DFT results

| crystal | space group | system | method | result |
|---|---|---|---|---|
| CaNb2O6 | C2/m, monoclinic | - | BEEF-vdW | lowest q = 0 optical phonon frequency ν_opt (minus sign if imaginary) 135.0 cm^-1 |
| w-BN | - | +1.5% shear strain between [11-20] and [1-100] | PET-OMat-S (machine-learned potential) | lowest q = 0 optical phonon frequency ν_opt (minus sign if imaginary) 453.6 cm^-1 |
| W3V2C5 | P-6m2, hexagonal | - | SevenNet-0 (machine-learned potential) | lowest q = 0 optical phonon frequency ν_opt (minus sign if imaginary) 56.83 cm^-1 |
| ordered Sn0.5Si0.5PbO4 | Immm, orthorhombic | - | DFT-PBEsol | lowest q = 0 optical phonon frequency ν_opt (minus sign if imaginary) 46.79 cm^-1 |
| SrZrSO6 | P312, trigonal | +3.6% shear strain between [11-20] and [0001] | r2SCAN+D3(BJ)-ATM | lowest q = 0 optical phonon frequency ν_opt (minus sign if imaginary) 41.75 cm^-1; average high-frequency dielectric constant 3.484; directionally averaged long-wavelength refractive index 1.867 |
| Ba2AgP | R-3m | - | DFT (r2SCAN) | lowest q = 0 optical phonon frequency ν_opt (minus sign if imaginary) 55.52 cm^-1; mean phonon thermal conductivity κph at a temperature of 300 K 0.976 W/m-K; κL perpendicular to c at 300 K 1.073 W/m-K; c-axis lattice thermal conductivity at 300 K 0.782 W/m-K; isotopically pure lattice thermal conductivity κ_pure at 300 K, averaged over x, y and z 0.979 W/m-K |
| AgInSe2 | R-3m, rhombohedral | +1.5% uniaxial strain along [1-100] | DFT-PBEsol | lowest q = 0 optical phonon frequency ν_opt (minus sign if imaginary) 44.22 cm^-1 |
| TiNi4Cu | F-43m, cubic | on the lattice of ScNi4Cu | DFT-PBEsol | lowest q = 0 optical phonon frequency ν_opt (minus sign if imaginary) 78.52 cm^-1 |
| CsNdO2 | R-3m | - | SevenNet-0+D3(BJ) (machine-learned potential) | lowest q = 0 optical phonon frequency ν_opt (minus sign if imaginary) 51.79 cm^-1 |
| ordered Sr0.5Ca1.5GeO4 | Pm, monoclinic | - | rigid-ion Morse (force field) | lowest q = 0 optical phonon frequency ν_opt (minus sign if imaginary) 29.49 cm^-1 |
| Al2SeSI2 | P-1, triclinic | - | HSE06+D3 | lowest q = 0 optical phonon frequency ν_opt (minus sign if imaginary) 20.18 cm^-1 |
| Tl2HgSiSe4 | I-42m, tetragonal | +1.2% shear strain between [110] and [001] | DFT (r2SCAN) | lowest q = 0 optical phonon frequency ν_opt (minus sign if imaginary) 20.83 cm^-1 |